Computed values

| Compound | Symmetry | Theory | Formation energy per atom [eV per atom] |
|---|---|---|---|
| V6AlGa | P-4m2 | SevenNet-0 (machine-learned potential) | -0.16 |